Calculations on gaseous IrO(EtCp)(CO) with ωB97M-V//ωB97X-D3(BJ) yield a ground-state spin multiplicity of 1.